First-principles data

MgSe [R3m] was studied in PBEsol+D3, where its energy relative to the zinc blende structure equals -3.14 meV/atom.
Within r2SCAN+rVV10, BeSe [P-3m1, trigonal] is found to have an energy relative to the zinc blende structure of 111.3 meV/atom.